At the HSE06 level, trigonal Al3B3As4Sb2 (P3m1) (remark: doubtful: it includes the strain energy of another functional's geometry) shows a formation energy from the elements of 0.0 eV atom⁻¹.
According to MS0, tetragonal GaZn2PtBa (I4mm) has a formation energy from the elements of -0.5 eV atom⁻¹.
According to PET-OMat-S (machine-learned potential), tetragonal InW2Si3 (P4mm) has a formation energy from the elements of 0.0 eV atom⁻¹.
According to SevenNet-0 (machine-learned potential), monoclinic CrV3Zr4Ge4 (C2/m) has a formation energy from the elements of -0.6 eV atom⁻¹.
At the rMS-RPBEl level, TlAlPAs (P-4m2) shows a formation energy from the elements of -0.2 eV atom⁻¹.
According to r2SCAN, tetragonal Ga2STe2 (I4_1md) has a formation energy from the elements of -0.5 eV atom⁻¹.
According to PET-OMat-S (machine-learned potential), trigonal Au2LaBaAs2 (P-3m1) has a formation energy from the elements of -1.0 eV atom⁻¹.
At the r2SCAN level, orthorhombic Pd3Eu2 (Immm) shows a formation energy from the elements of -0.7 eV atom⁻¹.
At the MACE-MPA-0 (machine-learned potential) level, corundum-type Ga2O3 shows a formation energy from the elements of -2.0 eV atom⁻¹. Measurements on Ga2O3 (C2/m) find a formation enthalpy of -1079 kJ/mol.
According to LDA+SOC, tetragonal ordered BaSe0.5Te0.5 (P4/mmm) (remark: doubtful: it includes the strain energy of another functional's geometry) has a formation energy from the elements of -1.9 eV atom⁻¹.
According to r2SCAN, orthorhombic HgSrBaP2 (Cmc2_1) has a formation energy from the elements of -1.0 eV atom⁻¹.
At the HSE06 level, orthorhombic GaZn2Rh6Hf3 (Immm) shows a formation energy from the elements of -1.1 eV atom⁻¹.